Computed values

Crystal, Symmetry, System, Functional, Result
CoNi3Al4 intermetallic, P4/mmm, -0.75% biaxial strain in the (001) plane, EAM (force field), ΔE vs. the undeformed cell 0.067 meV/atom; mean in-plane normal stress in the tension-positive convention -0.019 GPa
In2GaN3, Pm, +2.4% uniaxial strain along [010], PET-OMat-S (machine-learned potential), ΔE vs. the undeformed cell 4.521 meV/atom; axial stress under uniaxial loading (tensile positive) 4.079 GPa
Ba2ZrTiO6 (barium zirconium titanium oxide), P4/mmm, +1.5% uniaxial strain along [110], DFT-PBEsol, ΔE vs. the undeformed cell 2.270 meV/atom; axial stress under uniaxial loading (tensile positive) 3.757 GPa
Ba2TiSnO6 (barium titanium tin oxide), P4/mmm, -1.5% biaxial strain in the (110) plane, PET-OMAD-S (machine-learned potential), ΔE vs. the undeformed cell 6.103 meV/atom; mean in-plane normal stress in the tension-positive convention -5.048 GPa